Relaxed structures from a DFT study of these cases:
- tricarbonyl(trimethylenemethane)ruthenium adsorbed on a full inhibitor layer of (dimethylamino)trimethylsilane (bound by SiMe3(NMe2) → SiC5H14N* + ½ H2; 2.0 per nm²) on bare Rh(111)
- the reaction Ru(tmm)(CO)3 → C7H5O3Ru* + H* (by C-H scission; Ru(tmm)(CO)3 = tricarbonyl(trimethylenemethane)ruthenium) at a full inhibitor layer of (dimethylamino)trimethylsilane (bound by SiMe3(NMe2) → SiC5H14N* + ½ H2; 2.0 per nm²) on bare Rh(111)
- tricarbonyl(trimethylenemethane)ruthenium adsorbed on a full inhibitor layer of (dimethylamino)trimethylsilane (bound by SiMe3(NMe2) → SiC5H14N* + ½ H2; 2.0 per nm²), less one molecule per cell, on bare Rh(111)
- the reaction Ru(tmm)(CO)3 → C7H5O3Ru* + H* (by C-H scission; Ru(tmm)(CO)3 = tricarbonyl(trimethylenemethane)ruthenium) at a full inhibitor layer of (dimethylamino)trimethylsilane (bound by SiMe3(NMe2) → SiC5H14N* + ½ H2; 2.0 per nm²), less one molecule per cell, on bare Rh(111)

They can include metastable forms and reference structures, such as a clean host or a free molecule. Learned potentials proposed many of the starting structures, and made any amorphous part.

A slab (C17H34N2O3Rh64RuSi2, net moment 3.6 μB), relaxed in r2SCAN+rVV10 with the first 32 atoms held:
123
Lattice="10.7142 0 0 -5.3571 9.2788 0 0 0 27.5" pbc="T T F"
Rh 0 1.546 6
Rh 2.679 1.546 6
Rh 5.357 1.546 6
Rh 8.036 1.546 6
Rh -1.339 3.866 6
Rh 1.339 3.866 6
Rh 4.018 3.866 6
Rh 6.696 3.866 6
Rh -2.679 6.186 6
Rh 0 6.186 6
Rh 2.679 6.186 6
Rh 5.357 6.186 6
Rh -4.018 8.506 6
Rh -1.339 8.506 6
Rh 1.339 8.506 6
Rh 4.018 8.506 6
Rh 1.339 0.773 8.187
Rh 4.018 0.773 8.187
Rh 6.696 0.773 8.187
Rh 9.375 0.773 8.187
Rh 0 3.093 8.187
Rh 2.679 3.093 8.187
Rh 5.357 3.093 8.187
Rh 8.036 3.093 8.187
Rh -1.339 5.413 8.187
Rh 1.339 5.413 8.187
Rh 4.018 5.413 8.187
Rh 6.696 5.413 8.187
Rh -2.679 7.732 8.187
Rh 0 7.732 8.187
Rh 2.679 7.732 8.187
Rh 5.357 7.732 8.187
Rh 2.68 0.004 10.332
Rh 8.023 0.005 10.348
Rh 1.329 2.32 10.347
Rh 6.692 2.312 10.343
Rh 2.667 4.639 10.343
Rh 5.358 4.637 10.333
Rh -1.338 6.965 10.332
Rh 4.01 6.968 10.336
Rh 6.691 6.963 10.343
Rh -0.009 0.015 10.35
Rh 5.361 0.005 10.381
Rh -1.342 2.323 10.375
Rh 4.018 2.312 10.355
Rh -0.018 4.633 10.36
Rh 8.041 4.627 10.358
Rh 1.329 6.98 10.365
Rh 2.668 1.555 12.482
Rh 8.02 1.55 12.46
Rh 1.337 3.88 12.493
Rh 4.004 3.889 12.487
Rh 6.669 3.883 12.474
Rh -2.698 6.196 12.485
Rh -0.014 6.188 12.471
Rh 2.679 6.184 12.488
Rh 5.346 6.186 12.504
Rh -4.025 8.488 12.487
Rh -1.36 8.498 12.49
Rh 4.019 8.489 12.475
Rh 0.005 1.535 12.603
Rh 5.335 1.563 12.618
Rh -1.357 3.867 12.665
Rh 1.335 8.508 12.676
C 0.334 1.36 14.654
C 5.028 1.746 14.673
H 8.405 0.773 14.844
H 1.419 1.252 14.825
H 7.093 3.997 14.843
H 1.755 4.36 14.758
H 3.627 8.391 14.802
H 3.945 1.861 14.853
H 7.694 2.341 14.886
N -1.529 3.851 14.859
H -0.659 5.752 14.921
H -1.715 8.004 14.898
N 1.54 8.555 14.887
H -0.124 0.444 15.033
H 5.492 2.671 15.021
H 2.359 6.624 14.979
H -2.414 5.751 15.052
H 0.607 6.695 15.131
C 2.874 9.06 15.248
C 7.869 3.341 15.269
C -1.499 5.232 15.363
C 1.525 7.185 15.415
Si 5.524 0.244 15.622
Si -0.136 2.887 15.574
C 1.361 3.987 15.716
H 4.018 5.276 15.774
H 5.029 6.813 15.796
C -1.326 8.424 15.836
H 2.152 3.38 16.171
C 4.777 5.871 16.271
H -2.119 9.056 16.25
H 3.019 9.063 16.336
H 7.761 3.353 16.36
H 1.182 4.838 16.37
H -1.438 5.262 16.461
H 1.635 7.177 16.51
H -1.15 7.608 16.54
C 5.772 5.204 17.044
C -0.656 2.51 17.338
H 4.569 3.419 17.284
H -3.775 7.008 17.345
C 6.098 0.646 17.369
H 6.887 1.4 17.406
H 9.232 1.801 17.403
C 5.321 4.045 17.749
C 6.652 6.057 17.781
H 5.247 1.036 17.933
H 0.192 2.055 17.857
H -0.931 3.407 17.9
H 1.099 9.039 17.903
H 6.001 3.546 18.429
H 7.364 5.609 18.464
Ru 4.538 5.986 18.53
C 2.697 5.507 18.711
C 4.256 7.863 18.741
O 1.594 5.229 18.85
O 4.093 8.986 18.901
C 4.988 5.655 20.356
O 5.297 5.428 21.433

A slab (C17H34N2O3Rh64RuSi2, net moment 3.6 μB), relaxed in r2SCAN+rVV10 with the first 32 atoms held:
123
Lattice="10.7142 0 0 -5.3571 9.2788 0 0 0 27.5" pbc="T T F"
Rh 0 1.546 6
Rh 2.679 1.546 6
Rh 5.357 1.546 6
Rh 8.036 1.546 6
Rh -1.339 3.866 6
Rh 1.339 3.866 6
Rh 4.018 3.866 6
Rh 6.696 3.866 6
Rh -2.679 6.186 6
Rh 0 6.186 6
Rh 2.679 6.186 6
Rh 5.357 6.186 6
Rh -4.018 8.506 6
Rh -1.339 8.506 6
Rh 1.339 8.506 6
Rh 4.018 8.506 6
Rh 1.339 0.773 8.187
Rh 4.018 0.773 8.187
Rh 6.696 0.773 8.187
Rh 9.375 0.773 8.187
Rh 0 3.093 8.187
Rh 2.679 3.093 8.187
Rh 5.357 3.093 8.187
Rh 8.036 3.093 8.187
Rh -1.339 5.413 8.187
Rh 1.339 5.413 8.187
Rh 4.018 5.413 8.187
Rh 6.696 5.413 8.187
Rh -2.679 7.732 8.187
Rh 0 7.732 8.187
Rh 2.679 7.732 8.187
Rh 5.357 7.732 8.187
Rh 2.678 0.004 10.331
Rh 1.328 2.318 10.347
Rh 6.691 2.312 10.342
Rh 2.665 4.638 10.343
Rh 5.358 4.636 10.334
Rh -1.339 6.963 10.332
Rh 4.009 6.966 10.336
Rh 6.69 6.962 10.344
Rh -0.009 0.014 10.351
Rh 5.358 0.004 10.377
Rh 8.023 0.005 10.35
Rh 4.016 2.313 10.354
Rh 9.372 2.322 10.376
Rh -0.019 4.631 10.362
Rh 8.042 4.626 10.36
Rh 1.329 6.979 10.362
Rh 8.021 1.546 12.462
Rh 2.666 1.556 12.481
Rh 1.335 3.878 12.495
Rh 4.002 3.89 12.489
Rh 6.668 3.884 12.473
Rh -2.696 6.193 12.491
Rh -0.017 6.184 12.469
Rh 2.681 6.182 12.485
Rh 5.346 6.187 12.505
Rh -4.026 8.486 12.488
Rh -1.362 8.496 12.487
Rh 4.016 8.49 12.479
Rh 0.003 1.531 12.603
Rh 5.33 1.561 12.61
Rh -1.352 3.867 12.682
Rh 1.336 8.516 12.663
C 0.292 1.292 14.651
C 4.982 1.717 14.659
H 7.666 2.274 14.735
H 1.371 1.157 14.839
H 3.898 1.845 14.828
H 7.065 3.93 14.829
H 0.524 6.639 14.787
H 3.553 8.338 14.822
N -1.558 3.778 14.884
H 1.703 4.307 14.864
H -1.79 7.956 14.858
N 1.463 8.501 14.874
H -0.196 0.377 14.994
H 5.453 2.63 15.028
H 2.265 6.562 15.005
H 8.33 0.699 15.116
H -2.399 5.7 15.063
C 7.831 3.238 15.214
H -0.641 5.632 15.233
C 1.359 7.102 15.303
C 2.79 8.936 15.343
C -1.56 5.126 15.474
Si 5.446 0.201 15.599
Si -0.183 2.797 15.601
H 4.373 6.217 15.681
C 1.316 3.887 15.803
C -1.41 8.384 15.796
H 5.707 7.406 16.119
H 2.104 3.242 16.209
H -2.209 9.015 16.202
H 7.692 3.153 16.3
C 5.184 6.483 16.35
H 1.235 7.018 16.39
H 2.902 8.764 16.422
H 1.154 4.698 16.514
H -1.235 7.57 16.503
H -1.677 5.076 16.566
H 4.265 4.023 16.759
C 5.893 5.432 17.004
C -0.731 2.353 17.343
C 5.995 0.6 17.355
H 6.817 1.316 17.402
H 9.21 1.584 17.373
C 5.094 4.311 17.394
H -3.296 6.761 17.786
H 5.144 1.04 17.883
H 0.135 1.951 17.876
H -1.086 3.214 17.917
H 0.935 8.986 17.913
H 5.551 3.52 17.976
C 6.86 5.85 17.97
H 7.357 5.099 18.573
C 2.825 6.182 18.581
Ru 4.734 6.192 18.56
O 1.68 6.153 18.651
C 4.95 8.004 19.131
O 5.122 9.08 19.479
C 4.911 5.406 20.291
O 5.054 4.9 21.306

A slab (C17H34N2O3Rh64RuSi2, net moment 4.5 μB), relaxed in r2SCAN+rVV10 with the first 32 atoms held:
123
Lattice="10.7142 0 0 -5.3571 9.2788 0 0 0 27.5" pbc="T T F"
Rh 0 1.546 6
Rh 2.679 1.546 6
Rh 5.357 1.546 6
Rh 8.036 1.546 6
Rh -1.339 3.866 6
Rh 1.339 3.866 6
Rh 4.018 3.866 6
Rh 6.696 3.866 6
Rh -2.679 6.186 6
Rh 0 6.186 6
Rh 2.679 6.186 6
Rh 5.357 6.186 6
Rh -4.018 8.506 6
Rh -1.339 8.506 6
Rh 1.339 8.506 6
Rh 4.018 8.506 6
Rh 1.339 0.773 8.187
Rh 4.018 0.773 8.187
Rh 6.696 0.773 8.187
Rh 9.375 0.773 8.187
Rh 0 3.093 8.187
Rh 2.679 3.093 8.187
Rh 5.357 3.093 8.187
Rh 8.036 3.093 8.187
Rh -1.339 5.413 8.187
Rh 1.339 5.413 8.187
Rh 4.018 5.413 8.187
Rh 6.696 5.413 8.187
Rh -2.679 7.732 8.187
Rh 0 7.732 8.187
Rh 2.679 7.732 8.187
Rh 5.357 7.732 8.187
Rh 10.699 0.004 10.335
Rh 1.326 2.321 10.331
Rh 6.686 2.313 10.334
Rh 5.359 4.644 10.327
Rh 2.661 4.652 10.35
Rh -1.337 6.957 10.33
Rh 6.691 6.956 10.35
Rh -2.686 9.274 10.317
Rh 5.352 0.001 10.363
Rh 4.012 2.335 10.366
Rh 9.362 2.318 10.356
Rh -0.02 4.632 10.364
Rh 8.039 4.623 10.369
Rh 1.338 6.966 10.379
Rh 4.012 6.955 10.358
Rh 2.656 9.263 10.358
Rh 8.002 1.538 12.45
Rh 0.002 1.514 12.543
Rh 2.652 1.539 12.456
Rh 3.983 3.847 12.488
Rh 6.712 3.83 12.48
Rh 1.313 3.855 12.486
Rh -2.656 6.189 12.509
Rh -0.004 6.166 12.473
Rh -4.037 8.487 12.475
Rh -1.381 8.498 12.466
Rh 4 8.52 12.48
Rh 5.307 1.565 12.601
Rh 2.703 6.201 12.649
Rh 5.33 6.164 12.635
Rh -1.321 3.816 12.707
Rh 1.273 8.527 12.652
H 6.734 5.451 13.483
C 4.1 5.637 14.143
H 3.837 4.539 14.325
C 0.019 0.792 14.479
C 4.878 1.962 14.611
H 9.991 0.014 14.671
H 0.995 0.357 14.744
H 3.826 2.26 14.734
H 7.562 2.367 14.686
H -0.298 6.984 14.793
H -2.272 8.317 14.784
N -1.395 3.515 14.92
H 1.417 6.545 14.909
N 0.997 8.601 14.861
H 5.474 2.798 14.989
H 1.772 3.697 15.004
H 3.049 8.248 14.989
H 7.944 0.664 15.138
H 7.295 4.058 15.104
H 6.153 7.175 15.247
C 7.933 3.191 15.297
H -0.067 5.077 15.276
H -1.782 5.549 15.273
C 0.651 7.237 15.263
C 2.317 8.93 15.412
C 4.197 6.276 15.461
Si 5.073 0.414 15.58
Si -0.211 2.264 15.561
C -1.062 4.787 15.585
C -1.888 8.741 15.723
C 1.418 3.104 15.855
C 5.293 7.083 15.904
H 2.71 0.156 16.098
H 2.171 2.339 16.06
H 2.459 5.298 16.299
H 7.852 2.933 16.357
H 0.551 7.137 16.355
C 3.229 6.026 16.499
H -1.81 7.929 16.452
H 5.084 7.961 16.509
H 2.332 8.835 16.503
H 1.361 3.737 16.742
H -1.099 4.692 16.676
H 2.891 6.87 17.088
H 9.032 1.125 17.286
C -0.797 1.762 17.274
Ru 5.109 5.346 17.315
C 5.602 0.704 17.357
H 6.409 1.432 17.469
H 0.017 1.193 17.735
C 6.906 4.914 17.829
H 4.741 1.086 17.906
H -0.993 2.62 17.923
H 0.55 9.058 17.855
C 4.248 3.833 18.099
O 7.921 4.699 18.329
O 3.598 3.047 18.628
C 4.894 6.484 18.787
O 4.724 7.183 19.682

A slab (C17H34N2O3Rh64RuSi2, net moment 4.7 μB), relaxed in r2SCAN+rVV10 with the first 32 atoms held:
123
Lattice="10.7142 0 0 -5.3571 9.2788 0 0 0 27.5" pbc="T T F"
Rh 0 1.546 6
Rh 2.679 1.546 6
Rh 5.357 1.546 6
Rh 8.036 1.546 6
Rh -1.339 3.866 6
Rh 1.339 3.866 6
Rh 4.018 3.866 6
Rh 6.696 3.866 6
Rh -2.679 6.186 6
Rh 0 6.186 6
Rh 2.679 6.186 6
Rh 5.357 6.186 6
Rh -4.018 8.506 6
Rh -1.339 8.506 6
Rh 1.339 8.506 6
Rh 4.018 8.506 6
Rh 1.339 0.773 8.187
Rh 4.018 0.773 8.187
Rh 6.696 0.773 8.187
Rh 9.375 0.773 8.187
Rh 0 3.093 8.187
Rh 2.679 3.093 8.187
Rh 5.357 3.093 8.187
Rh 8.036 3.093 8.187
Rh -1.339 5.413 8.187
Rh 1.339 5.413 8.187
Rh 4.018 5.413 8.187
Rh 6.696 5.413 8.187
Rh -2.679 7.732 8.187
Rh 0 7.732 8.187
Rh 2.679 7.732 8.187
Rh 5.357 7.732 8.187
Rh 10.703 0.005 10.344
Rh 1.328 2.323 10.334
Rh 4.019 2.32 10.348
Rh 6.691 2.32 10.338
Rh -0.018 4.637 10.347
Rh 2.673 4.645 10.337
Rh 5.362 4.657 10.346
Rh -1.345 6.968 10.327
Rh -2.684 9.275 10.328
Rh 5.356 0.005 10.37
Rh 9.369 2.321 10.362
Rh 8.036 4.628 10.356
Rh 1.34 6.983 10.377
Rh 4.034 6.956 10.362
Rh 6.68 6.955 10.361
Rh 2.669 9.271 10.35
Rh 2.659 1.551 12.472
Rh 8.019 1.555 12.454
Rh 1.339 3.878 12.478
Rh 3.991 3.888 12.462
Rh 6.689 3.873 12.47
Rh -2.674 6.177 12.507
Rh -0.011 6.19 12.466
Rh 2.673 6.196 12.499
Rh -4.042 8.512 12.504
Rh -1.355 8.512 12.478
Rh 4.006 8.493 12.478
Rh 0.006 1.538 12.56
Rh 5.325 1.581 12.585
Rh -1.345 3.846 12.641
Rh 1.298 8.532 12.673
Rh 5.319 6.143 12.942
H -3.903 7.005 13.539
C 0.306 1.304 14.595
C 4.998 2.026 14.593
H 8.269 0.907 14.709
H -0.227 5.576 14.659
H 1.367 1.079 14.793
H 3.929 2.228 14.771
N -1.391 3.869 14.827
H 1.853 4.284 14.81
C 4.777 5.892 14.795
H 3.444 8.505 14.845
H 10.464 0.428 14.924
H 5.538 2.923 14.907
H 7.259 4.263 14.912
H -1.959 5.899 14.946
H -1.841 8.283 14.867
N 1.364 8.75 14.879
H 4.139 5.013 14.963
H 7.684 2.55 15.068
H 1.969 6.739 15.086
C -1.112 5.257 15.213
C 2.71 9.235 15.206
C 7.979 3.556 15.344
H 0.247 7.067 15.371
C 1.247 7.433 15.524
Si 5.395 0.525 15.588
Si -0.072 2.819 15.563
H -4.09 7.887 15.581
C 1.47 3.855 15.749
C -1.501 8.772 15.792
C 4.797 6.755 15.912
H 3.053 0.17 16.102
H 2.257 3.206 16.149
H 8.203 0.066 16.289
H -0.92 5.354 16.286
C 5.798 7.733 16.265
H 7.938 3.667 16.432
H 1.324 4.672 16.459
H 1.437 7.507 16.602
H -1.406 8.01 16.569
H 5.469 8.627 16.786
H 3.218 5.686 16.991
C 3.924 6.507 17.053
C 5.97 0.968 17.315
H 6.742 1.74 17.335
C -0.623 2.413 17.309
H 9.217 1.761 17.353
H 3.536 7.388 17.555
Ru 5.927 6.043 17.667
H 0.199 1.888 17.805
H 6.334 0.106 17.882
H 5.113 1.366 17.862
H -0.838 3.306 17.902
C -2.899 5.871 17.949
O -1.809 5.847 18.328
C 5.399 4.403 18.519
O 4.969 3.519 19.11
C 5.729 7.13 19.168
O 5.573 7.815 20.076

A slab (C10H28N2Rh64Si2, net moment 3.6 μB), relaxed in r2SCAN+rVV10 with the first 32 atoms held:
106
Lattice="10.7142 0 0 -5.3571 9.2788 0 0 0 25" pbc="T T F"
Rh 0 1.546 6
Rh 2.679 1.546 6
Rh 5.357 1.546 6
Rh 8.036 1.546 6
Rh -1.339 3.866 6
Rh 1.339 3.866 6
Rh 4.018 3.866 6
Rh 6.696 3.866 6
Rh -2.679 6.186 6
Rh 0 6.186 6
Rh 2.679 6.186 6
Rh 5.357 6.186 6
Rh -4.018 8.506 6
Rh -1.339 8.506 6
Rh 1.339 8.506 6
Rh 4.018 8.506 6
Rh 1.339 0.773 8.187
Rh 4.018 0.773 8.187
Rh 6.696 0.773 8.187
Rh 9.375 0.773 8.187
Rh 0 3.093 8.187
Rh 2.679 3.093 8.187
Rh 5.357 3.093 8.187
Rh 8.036 3.093 8.187
Rh -1.339 5.413 8.187
Rh 1.339 5.413 8.187
Rh 4.018 5.413 8.187
Rh 6.696 5.413 8.187
Rh -2.679 7.732 8.187
Rh 0 7.732 8.187
Rh 2.679 7.732 8.187
Rh 5.357 7.732 8.187
Rh 2.679 0.005 10.332
Rh 8.023 0.005 10.349
Rh 1.329 2.321 10.347
Rh 6.692 2.312 10.341
Rh 2.666 4.64 10.344
Rh 5.357 4.637 10.332
Rh -1.338 6.965 10.332
Rh 4.009 6.969 10.336
Rh 6.69 6.963 10.341
Rh -0.009 0.017 10.351
Rh 5.361 0.004 10.379
Rh -1.342 2.324 10.377
Rh 4.018 2.313 10.356
Rh -0.019 4.632 10.362
Rh 8.041 4.627 10.358
Rh 1.329 6.98 10.368
Rh 2.667 1.557 12.483
Rh 8.019 1.552 12.462
Rh 1.335 3.882 12.493
Rh 4.002 3.892 12.486
Rh 6.671 3.883 12.474
Rh -2.697 6.198 12.484
Rh -0.013 6.188 12.474
Rh 2.678 6.186 12.493
Rh 5.346 6.188 12.497
Rh -4.025 8.491 12.486
Rh -1.359 8.498 12.489
Rh 4.019 8.491 12.475
Rh 0.004 1.542 12.604
Rh 5.337 1.564 12.604
Rh -1.362 3.867 12.68
Rh 1.337 8.507 12.686
C 4.997 1.75 14.648
C 0.33 1.387 14.656
H 8.404 0.791 14.827
H 1.417 1.304 14.826
H 3.91 1.83 14.818
H 7.064 4.022 14.821
H 3.636 8.41 14.834
N -1.558 3.864 14.89
H 1.673 4.435 14.88
H -1.678 7.991 14.901
N 1.546 8.567 14.903
H -0.104 0.455 15.024
H 7.649 2.366 14.982
H 5.428 2.688 15.003
H -0.647 5.748 14.951
H -2.404 5.784 15.04
H 2.393 6.648 15.057
H 0.636 6.695 15.165
C 7.826 3.387 15.3
C 2.876 9.086 15.256
C -1.508 5.25 15.377
C 1.539 7.205 15.458
Si 5.519 0.267 15.613
Si -0.176 2.885 15.604
C 1.306 3.995 15.817
C -1.314 8.431 15.839
H 2.117 3.371 16.207
H -2.127 9.053 16.228
H 3.015 9.116 16.345
H 7.699 3.467 16.388
H 1.133 4.799 16.534
H -1.469 5.289 16.476
H 1.617 7.223 16.556
H -1.138 7.63 16.558
C 6.071 0.759 17.344
H 6.866 1.506 17.348
C -0.727 2.429 17.346
H 9.173 1.704 17.365
H 5.21 1.203 17.853
H 0.125 1.972 17.856
H -1.034 3.296 17.938
H 1.045 9.188 17.949

A slab (C12H20NO3Rh64RuSi, net moment 5.6 μB), relaxed in r2SCAN+rVV10 with the first 32 atoms held:
102
Lattice="10.7142 0 0 -5.3571 9.2788 0 0 0 25" pbc="T T F"
Rh 0 1.546 6
Rh 2.679 1.546 6
Rh 5.357 1.546 6
Rh 8.036 1.546 6
Rh -1.339 3.866 6
Rh 1.339 3.866 6
Rh 4.018 3.866 6
Rh 6.696 3.866 6
Rh -2.679 6.186 6
Rh 0 6.186 6
Rh 2.679 6.186 6
Rh 5.357 6.186 6
Rh -4.018 8.506 6
Rh -1.339 8.506 6
Rh 1.339 8.506 6
Rh 4.018 8.506 6
Rh 1.339 0.773 8.187
Rh 4.018 0.773 8.187
Rh 6.696 0.773 8.187
Rh 9.375 0.773 8.187
Rh 0 3.093 8.187
Rh 2.679 3.093 8.187
Rh 5.357 3.093 8.187
Rh 8.036 3.093 8.187
Rh -1.339 5.413 8.187
Rh 1.339 5.413 8.187
Rh 4.018 5.413 8.187
Rh 6.696 5.413 8.187
Rh -2.679 7.732 8.187
Rh 0 7.732 8.187
Rh 2.679 7.732 8.187
Rh 5.357 7.732 8.187
Rh 2.685 0.002 10.348
Rh 1.333 2.318 10.333
Rh 6.69 2.306 10.338
Rh 5.353 4.647 10.33
Rh -4.024 6.972 10.331
Rh -1.338 6.984 10.345
Rh 1.326 6.977 10.337
Rh 4.006 6.979 10.345
Rh 8.017 0 10.363
Rh 10.699 0.011 10.353
Rh 4.006 2.305 10.352
Rh 9.369 2.322 10.357
Rh -2.665 4.634 10.354
Rh -0.015 4.651 10.351
Rh 2.687 4.652 10.361
Rh 0.008 9.268 10.395
Rh 0.008 1.558 12.549
Rh 2.636 1.577 12.51
Rh 5.377 1.612 12.543
Rh 8.04 1.57 12.472
Rh 1.331 3.894 12.459
Rh 4.009 3.91 12.511
Rh 6.703 3.902 12.458
Rh -2.698 6.173 12.469
Rh -0.032 6.171 12.466
Rh 2.686 6.175 12.532
Rh 5.368 6.194 12.477
Rh -4.06 8.477 12.467
Rh 4.008 8.542 12.58
Rh -1.33 3.862 12.673
Rh -1.405 8.467 12.666
Rh 1.345 8.488 12.789
C 4.842 2.139 14.351
H 2.7 6.256 14.359
C 1.842 7.038 14.365
C 0.841 1.526 14.454
H 1.936 1.758 14.528
C -1.882 8.465 14.555
C 3.709 8.626 14.635
O 4.458 3.184 14.82
H 0.972 6.599 14.846
Ru 5.172 0.273 14.865
H 0.731 0.519 14.866
H 8.084 1.984 14.857
H 7.215 3.535 14.854
N -1.394 3.715 14.879
C 2.305 8.281 14.903
H 1.925 4.436 15.007
H 4.388 7.825 14.966
H 9.364 0.29 15.083
H -2.456 5.524 15.113
H -0.7 5.703 15.133
O -2.746 8.041 15.25
C 8.083 3.002 15.26
Si 0.094 2.845 15.546
C -1.522 5.071 15.459
C 1.43 4.082 15.915
C 1.529 8.928 15.963
H 7.398 0.479 16.446
H 7.973 2.955 16.35
C 4.436 0.69 16.515
H 2.194 3.542 16.483
H 1.11 4.937 16.511
H -1.542 5.031 16.556
H 1.178 8.216 16.713
H 9.584 1.271 17.1
C -0.413 2.089 17.184
O 3.938 0.988 17.511
H 0.494 1.679 17.638
H -0.82 2.829 17.878

A slab (C12H20NO3Rh64RuSi, net moment 6.3 μB), relaxed in r2SCAN+rVV10 with the first 32 atoms held:
102
Lattice="10.7142 0 0 -5.3571 9.2788 0 0 0 25" pbc="T T F"
Rh 0 1.546 6
Rh 2.679 1.546 6
Rh 5.357 1.546 6
Rh 8.036 1.546 6
Rh -1.339 3.866 6
Rh 1.339 3.866 6
Rh 4.018 3.866 6
Rh 6.696 3.866 6
Rh -2.679 6.186 6
Rh 0 6.186 6
Rh 2.679 6.186 6
Rh 5.357 6.186 6
Rh -4.018 8.506 6
Rh -1.339 8.506 6
Rh 1.339 8.506 6
Rh 4.018 8.506 6
Rh 1.339 0.773 8.187
Rh 4.018 0.773 8.187
Rh 6.696 0.773 8.187
Rh 9.375 0.773 8.187
Rh 0 3.093 8.187
Rh 2.679 3.093 8.187
Rh 5.357 3.093 8.187
Rh 8.036 3.093 8.187
Rh -1.339 5.413 8.187
Rh 1.339 5.413 8.187
Rh 4.018 5.413 8.187
Rh 6.696 5.413 8.187
Rh -2.679 7.732 8.187
Rh 0 7.732 8.187
Rh 2.679 7.732 8.187
Rh 5.357 7.732 8.187
Rh 2.687 0.007 10.328
Rh 1.337 2.334 10.328
Rh 4.016 2.311 10.326
Rh 6.695 2.306 10.322
Rh -2.67 4.634 10.334
Rh 5.334 4.641 10.33
Rh -1.329 6.963 10.331
Rh 3.991 6.97 10.343
Rh 6.683 6.973 10.334
Rh 9.373 2.321 10.364
Rh -0.005 4.639 10.373
Rh 2.669 4.645 10.401
Rh 1.337 6.967 10.367
Rh 0.006 9.272 10.364
Rh 2.663 9.271 10.367
Rh 5.341 9.277 10.394
Rh 6.688 3.883 12.438
Rh 5.376 6.178 12.45
Rh 0.014 1.557 12.512
Rh 2.678 1.555 12.451
Rh 8.03 1.57 12.47
Rh 4.018 3.875 12.525
Rh -2.695 6.18 12.452
Rh -0.01 6.174 12.487
Rh -4.026 8.486 12.522
Rh 5.389 1.593 12.567
Rh 1.294 3.851 12.612
Rh 2.694 6.162 12.557
Rh -1.36 8.452 12.572
Rh 4.037 8.523 12.581
Rh -1.406 3.912 12.676
Rh 1.328 8.512 12.688
H 0.408 1.687 14.339
C -2.154 8.908 14.342
C 4.649 2.063 14.354
C 0.916 2.725 14.361
C 3.125 6.221 14.608
O 4.226 3.157 14.697
C 2.992 7.657 14.663
C 1.671 8.274 14.748
C 4.156 8.493 14.677
O -3.317 8.738 14.68
H 1.9 2.467 14.78
H 6.956 3.571 14.807
H -2.975 5.746 14.769
H 4.12 5.841 14.841
Ru 4.924 0.251 14.914
N -1.704 4.059 14.906
H 9.365 0.226 15.042
H 8.033 2.174 14.996
H -1.26 6.136 15.028
H 5.09 8.041 14.998
H 2.338 5.63 15.056
H 0.934 7.595 15.201
C 7.868 3.21 15.303
C -2.055 5.442 15.296
H 1.74 9.233 15.304
Si -0.138 3.508 15.674
H 0.697 5.862 16.094
H 7.702 3.247 16.387
H -2.254 5.51 16.374
C 0.607 4.922 16.631
C 4.472 0.501 16.692
H 9.696 1.336 16.655
C -0.507 2.235 16.998
H 1.604 4.63 16.973
H 0.454 1.917 17.415
H -0.001 5.107 17.519
O 4.103 0.708 17.77
H -1.09 2.663 17.817

A slab (C5H14NRh64Si, net moment 2.4 μB), relaxed in r2SCAN+rVV10 with the first 32 atoms held:
85
Lattice="10.7142 0 0 -5.3571 9.2788 0 0 0 25" pbc="T T F"
Rh 0 1.546 6
Rh 2.679 1.546 6
Rh 5.357 1.546 6
Rh 8.036 1.546 6
Rh -1.339 3.866 6
Rh 1.339 3.866 6
Rh 4.018 3.866 6
Rh 6.696 3.866 6
Rh -2.679 6.186 6
Rh 0 6.186 6
Rh 2.679 6.186 6
Rh 5.357 6.186 6
Rh -4.018 8.506 6
Rh -1.339 8.506 6
Rh 1.339 8.506 6
Rh 4.018 8.506 6
Rh 1.339 0.773 8.187
Rh 4.018 0.773 8.187
Rh 6.696 0.773 8.187
Rh 9.375 0.773 8.187
Rh 0 3.093 8.187
Rh 2.679 3.093 8.187
Rh 5.357 3.093 8.187
Rh 8.036 3.093 8.187
Rh -1.339 5.413 8.187
Rh 1.339 5.413 8.187
Rh 4.018 5.413 8.187
Rh 6.696 5.413 8.187
Rh -2.679 7.732 8.187
Rh 0 7.732 8.187
Rh 2.679 7.732 8.187
Rh 5.357 7.732 8.187
Rh 2.675 0.009 10.348
Rh 5.353 0.001 10.341
Rh 8.032 0.006 10.345
Rh 1.331 2.333 10.332
Rh 4.01 2.319 10.343
Rh 6.695 2.321 10.338
Rh 5.349 4.641 10.338
Rh -1.341 6.957 10.341
Rh 1.332 6.956 10.341
Rh 4.006 6.962 10.344
Rh 6.692 6.96 10.338
Rh 10.705 0.012 10.358
Rh -1.338 2.33 10.375
Rh -2.669 4.631 10.36
Rh -0.012 4.631 10.371
Rh 2.664 4.638 10.355
Rh 0.014 1.527 12.535
Rh 2.699 1.537 12.511
Rh 5.353 1.543 12.497
Rh 8.014 1.535 12.488
Rh 4.024 3.876 12.494
Rh 6.665 3.871 12.485
Rh -2.698 6.205 12.488
Rh -0.001 6.204 12.49
Rh 2.672 6.183 12.5
Rh 5.343 6.19 12.5
Rh -4.024 8.485 12.493
Rh -1.338 8.507 12.499
Rh 1.332 8.507 12.505
Rh 4.007 8.498 12.505
Rh 1.334 3.845 12.576
Rh -1.391 3.906 12.669
C 1.071 2.611 14.277
H 0.333 1.732 14.394
H 2.013 2.208 14.692
N -1.465 3.945 14.886
H 0.764 6.219 14.891
H 8.859 1.856 15.05
H 7.421 2.889 14.954
H -1.57 6.065 15.032
H 7.579 5.229 15.054
C 8.43 2.809 15.372
C -2.097 5.183 15.4
Si 0.264 3.811 15.453
H 2.114 5.395 15.646
C 1.024 5.497 15.674
H 8.361 2.823 16.466
H -2.096 5.188 16.499
H 0.744 5.92 16.642
H -0.07 1.988 17.149
C 0.249 3.031 17.162
H 1.267 3.06 17.561
H -0.387 3.577 17.864
